Computed values

- the reaction RhCl(CO)2* → RhCl(CO)* + CO* on Rh(111) precovered with 6.0 Cl per nm², 1.01 nm² cell: harmonic transition-state theory on r²SCAN+rVV10//rev-vdW-DF2 (remark: the same calculation in rev-vdW-DF2 missed its lab check on clean surfaces' barriers; any barrier to entering the layer is left out; the slab's lower magnetic state isn't used; may be too fast, as any rise to the separated fragments isn't counted) log10(reaction probability per collision from the gas) at 300 °C, site blocking by the layer ignored 0.0
- low-density non-crystalline InGaZnO4 (mass density 5.53 g/cm³), O atom (bonded to 4 In; 3.12 Å from the defect) at interstitial H (charge -1; as H on metal; nearest metals Zn at 1.7 Å, In at 1.9 Å, Zn at 3.0 Å, Ga at 3.3 Å and Ga at 3.5 Å): r²SCAN (remark: not checked against measurements; a learned potential made the glass; usually not the lowest form at this charge; without the cell's charged background, about 0.2 eV higher per unit of positive charge; with the core hole its sign may differ) initial-state chemical shift of the O 1s binding energy from its mean in the defect-free film 0.21 eV, change in the atom's initial-state O 1s binding energy on introducing the defect -0.03 eV
- β-Si3N4(0001) with 6.0 NH2 and 6.0 NH per nm², reaction N-H* + Zr(NMe2)4 → N-Zr(NMe2)3* + HNMe2 (first ligand exchange), 1.50 nm² cell: HSE06-D3(BJ)//r²SCAN+rVV10 (remark: not checked against measurements) ΔE_ads before reaction (negative if bound) -0.98 eV, reaction energy after desorption of the gaseous product, relative to the separated reactants -0.76 eV, energy of the adsorbed products relative to the separated reactants, before desorption -0.83 eV, desorption energy of the gas-phase product 0.06 eV
- gaseous YF3, name: yttrium trifluoride: ωB97X-D3(BJ) harmonic wave number ν̃ of vibration 1 of 6 in order of increasing energy 48 cm^-1, harmonic wave number ν̃ of vibration 2 of 6 in order of increasing energy 136 cm^-1, harmonic wave number ν̃ of vibration 3 of 6 in order of increasing energy 138 cm^-1, harmonic wave number ν̃ of vibration 4 of 6 in order of increasing energy 567 cm^-1, harmonic wave number ν̃ of vibration 5 of 6 in order of increasing energy 588 cm^-1, harmonic wave number ν̃ of vibration 6 of 6 in order of increasing energy 588 cm^-1
- silicon vacancy on the Ca/Si-terminated (001) face of CaSi in the CrB structure, unreconstructed surface: r²SCAN (remark: not checked against measurements; uses lower magnetic states in which it wasn't relaxed; this ideal face wouldn't be stable in equilibrium) E_f,eff (300 °C, stoichiometric bulk reference) -0.02 eV
- bare Si(100), with buckled dimers (p(2×2)), Cl atom (in Cl4Ta; bonded to Ta, and to Si of the surface) of reacted TaCl5 (split into Cl4Ta (on Si) and Cl (on Si)), coverage 0.85 per nm²: r²SCAN ΔSCF on r²SCAN+rVV10 geometries (remark: not checked against measurements; other products may be lower) Cl 2p3/2 core-level shift vs. the mean of the non-equivalent Ta-bonded Cl sites in gaseous TaCl5 -1.31 eV, initial-state part of the Cl 2p3/2 shift (relative to Cl bonded to Ta in gaseous TaCl5, the mean over its unlike such atoms) 0.58 eV, final-state (screening) part of the Cl 2p3/2 shift (relative to Cl bonded to Ta in gaseous TaCl5, the mean over its unlike such atoms) -1.89 eV
- dissociation of MoO(NH2)Cl2* into MoOCl2* and NH2* on Mo/N-terminated β-Mo2N(001): optB88-vdW//rev-vdW-DF2 (remark: the same calculation in rev-vdW-DF2 missed its lab check) E_TS − E_IS, with the adsorbed reactant as initial state 1.20 eV
- amorphous In-Ga-Zn oxide (In:Ga:Zn = 1:3:2), O atom (bonded to 2 Ga and 1 Zn; 3.80 Å from the defect) at interstitial H (charge -1; as a hydroxyl; nearest metals Ga at 2.3 Å, Zn at 2.6 Å, Ga at 2.7 Å, Zn at 2.9 Å and Zn at 3.3 Å): r²SCAN (remark: not checked against measurements; a learned potential made the glass; metals trap two of the electrons, and in HSE06 such forms are almost never as stable as charge +1; without the cell's charged background, about 0.2 eV higher per unit of positive charge; with the core hole its sign may differ) initial-state chemical shift of the O 1s binding energy from its mean in the defect-free film 0.08 eV, change in the atom's initial-state O 1s binding energy on introducing the defect 0.06 eV
- gaseous CF2Cl⁺, singlet, cation of: chlorodifluoromethyl radical: ωB97X-D3(BJ) carbon–fluorine distance (centre to ligand) 1.250 Å, d(C–Cl) 1.614 Å, angle Cl-C-F 122 °, angle subtended at C by two F atoms 116 °
- the gas-phase dissociative electron attachment e⁻ + CH2OH → HOCH + H⁻, parent molecule: hydroxymethyl radical: r²SCAN-D4//ωB97X-D3(BJ) (remark: not checked against measurements) thermodynamic threshold (T = 0 K) 3.10 eV
- Ru2Si [Pnma, No. 62], Ru self-interstitial (Ru_i), displacing one Si atom from its lattice site: r²SCAN + defect scattering theory (remark: not checked against measurements; less reliable, as a host atom has left its site; may depend on the cell's size) Tr(Δρ_0)/(3c) (c → 0) 112 μΩ cm per at.%, dρ_0,a/dc (c → 0) 147 μΩ cm per at.%, dρ_0,b/dc (c → 0) 65.5 μΩ cm per at.%, specific residual resistivity along the c axis (dilute limit) 124 μΩ cm per at.%
- gaseous W(O)H⁻, triplet, anion of: hydridooxotungsten: ωB97X-D3(BJ) Hirshfeld partial charge on tungsten -0.33 e, Hirshfeld partial charge on oxygen -0.45 e, Hirshfeld partial charge on hydrogen -0.22 e, Hirshfeld atomic spin population of tungsten 1.99, Hirshfeld atomic spin population of oxygen -0.02, Hirshfeld atomic spin population of hydrogen 0.03
- heavily As-doped Si3Ge (P-4m2) with 3.12% substitution on the Ge sublattice (3.8×10²⁰ cm⁻³), chemically ordered alloy, periodic neutral impurities, r2SCAN lattice of the undoped host, spin-orbit coupling neglected: r²SCAN (remark: the same calculation in HSE06 missed its lab check) c-axis electron conductivity mass of the pristine host under equivalent rigid-band n-type doping 0.362 m₀, m*_opt ⊥ c (undoped host, rigid bands, same n) 0.479 m₀
- monoclinic HfO2 (P21/c) alloyed with Gd and Nb at 12.5% and 12.5% of the metal sites, respectively, fully relaxed Hf24Gd4Nb4O64 supercell, one special quasi-random structure: r²SCAN+rVV10 mean Gd charge state from Bader partitioning, positive for electron loss 2.19 e, mean Hf charge state from Bader partitioning, positive for electron loss 2.72 e, mean Nb charge state from Bader partitioning, positive for electron loss 2.87 e, mean O charge state from Bader partitioning, positive for electron loss -1.34 e
- amorphous HfO2 with 6.7 OH per nm², reaction OH* + triazole → C2H2N3* + H2O (triazole = 1,2,4-triazole), 1.19 nm² cell, gas at 10 Pa: transition-state theory on r²SCAN+rVV10 (remark: this method missed its lab check on sticking probabilities; a lower path may exist; one patch of a glass that a learned potential made) log10(r_net / s⁻¹) per site at 150 °C, competing reactions neglected 1.5, log10(r_net / s⁻¹) per site at 250 °C, competing reactions neglected 4.1, log10(r_net / s⁻¹) per site at 350 °C, competing reactions neglected 4.2, log10(r_net / s⁻¹) per site at 450 °C, competing reactions neglected 4.1
- RuCp2 adsorbed on bare NiSi(010), in the setting Pnma, whose b is the shortest axis, coverage 0.89 per nm², reacted: 2 of its C on 1 Si, its Ru on 1 Si, rearranged, and in the adsorbate 1 Ru-C and 1 C-H bonds opened and 1 Ru-H bond formed: rev-vdW-DF2 (remark: not checked against measurements; the thin slab distorts; the surface is metastable, as it has a lower form; other products may be lower) reaction energy for chemisorption from the gas, with reaction at the surface (negative = exothermic) -1.51 eV
- cubic diamond (C), interstitial Ni (Ni_i) diffusion, path: the lowest for long-range travel, charge 0: HSE06 migration barrier E_m 0.43 eV
- gas-phase reaction SiI3OCH3 → SiIOCH3 + I2: transition-state theory on r²SCAN-D4//PBE0-D3(BJ) with Lindemann falloff (remark: the same calculation in ωB97M-V missed its lab check on main-group rates; the saddle lies below the separated products; the program warned about an electronic state) base-10 logarithm of the reaction rate constant in s⁻¹ at 300 °C in N2 at 100 Pa -10.5
- CH3N(CH3)CH2CH(O)N(CH3)CH3/Co(0001): RPBE//rev-vdW-DF2 (remark: the same calculation in rev-vdW-DF2 missed its lab check) formation energy w.r.t. CH4(g) + NH3(g) + H2O(g) + H2(g) 8.16 eV
- clean Si-Co-Si trilayer-terminated CoSi2(111), Xe atom (no bond to the surface) of reacted XeF2 (split into Xe (with no bond to the surface) and 2 × F (on Si)), adsorbed at an areal density of 0.91/nm²: r²SCAN ΔSCF on r²SCAN+rVV10 geometries (remark: not checked against measurements; other products may be lower) XPS chemical shift of Xe 3d5/2 vs. Xe bonded to 2 F in XeF2(g) (adsorbate-free surface work function added) -4.65 eV, Xe 3d5/2 binding-energy shift excluding final-state relaxation, with the pre-adsorption surface work function added (reference: Xe bonded to 2 F in gas-phase XeF2) -3.13 eV, core-hole relaxation component of the xenon 3d5/2 binding energy shift relative to Xe bonded to 2 F in an isolated XeF2 molecule, vacuum-aligned by adding the work function of the adsorbate-free slab -1.52 eV
- rutile SnO2 [P42/mnm, No. 136], complex formed by Nb on the Sn site and a Sn vacancy (NbSn–VSn), in the q = -3 charge state: r²SCAN average net Bader charge of 2 tin atoms at a distance of 4.6 Å from the defect centre 2.56 e, Bader charge of one Sn atom 4.9 Å from the defect center 2.56 e
- ZnO, complex formed by N on the O site and a Zn vacancy (NO–VZn), charge -2, spin 1/2, about Cs symmetry, nucleus: Zn with 1 N at 1.90 Å and 3 O at 1.98 to 2.03 Å, 1.9 Å from the atom with the most spin, mean of 2 alike: HSE06 (remark: the isotropic part lacks core polarization) principal component of A(⁶⁷Zn) with the smallest absolute value -26.6 MHz, ⁶⁷Zn principal hyperfine coupling constant (intermediate in magnitude) -29.2 MHz, largest-magnitude principal value of the ⁶⁷Zn hyperfine tensor -34.8 MHz
- W5Si3 [I4/mcm, No. 140], W self-interstitial (W_i): PBEsol + transition-state theory with r²SCAN vibrations (remark: the same calculation in r2SCAN missed its lab check on diffusion in compounds; its lowest form is W on Si's site plus Si interstitial; a lower path may exist) log₁₀ of the defect's own diffusivity parallel to c (cm²/s, not multiplied by defect concentration) at 300 °C -22.6
- TiCl + H channel of gas-phase TiHCl dissociation: r²SCAN-D4//ωB97X-D3(BJ) (remark: not checked against measurements) bond dissociation energy at 0 K 2.68 eV